{"formula": "Mo3W(0001) surface", "sg": "#166", "case": "4.6 Å slab", "xc": "LDA", "calculated band gap [eV]": 0.00}
{"formula": "Ga2Sb2SeSTe4", "sg": "#44", "xc": "PBE", "calculated band gap [eV]": 0.00}
{"formula": "NbRuO4", "sg": "#65", "xc": "PBE", "calculated band gap [eV]": 0.00}
{"formula": "Ta3WO8(010) surface", "sg": "#65", "case": "7.1 Å slab", "xc": "PBE", "calculated band gap [eV]": 0.00}